First-principles data

optPBE-vdW predicts that ScNa2PSe2S2 [P2/m, monoclinic] has a hole effective mass (harmonic mean over directions) of 0.383 m0. SevenNet-0 (machine-learned potential) predicts that Cu3FeZr4 [P4/mmm, tetragonal] (remark: doubtful: it relaxed to a cell whose proportions differ from the given one's by over 8%) has a lowest ω_opt(Γ) (< 0 if imaginary) of 53.29 cm⁻¹. r²SCAN+D3(BJ) predicts that TiSeS4 [P2/m, monoclinic] has an atomic volume of 20.2 Å3/atom. GGA-PBEsol gives Sn6Ru4Y [I-42m, tetragonal] a heat of formation of -0.35 eV atom⁻¹. GGA-PBEsol gives Sn3Cd2ZnV [C2/m, monoclinic] (remark: not the ground state) an electronic density of states near the Fermi level (within about 0.2 eV) of 0.631 states/eV per atom, a near-E_F spin polarization of 20.33 % and a largest atomic spin magnetic moment of 1.516 μ_B. LDA gives C5H4N2Se2 [P21/m, monoclinic] (remark: doubtful: it includes the strain energy of another functional's geometry) a heat of formation of 0.02 eV atom⁻¹. GFN1-xTB (tight binding) predicts that W3NbS7Se [P3m1, trigonal] has an electronic density of states near the Fermi level (within about 0.4 eV) of 0.319 states/eV per atom. SevenNet-0 (machine-learned potential) gives GaLaB2O6 [R-3, rhombohedral] a lowest ω_opt(Γ) (< 0 if imaginary) of 109.3 cm⁻¹. r²SCAN predicts that Ir2Ta [Fd-3m, cubic] has an isotropic Poisson ratio (VRH) of 0.317, a v_L (polycrystal) of 5.036 km/s, a polycrystalline transverse sound velocity of 2.607 km/s and a Debye temperature (elastic) of 345.2 K. r²SCAN gives Ir2MoIn [P4/mmm, tetragonal] an atomic volume of 15.8 Å3/atom. HSE predicts that Au6InSn2 [C2/m] (+2.25% shear strain between [100] and [010]) has a calculated E_g of 0.00 eV. LAK predicts that PbAl2Co2 [P-3m1, trigonal] has an electronic density of states near the Fermi level (within about 0.2 eV) of 0.690 states/eV per atom.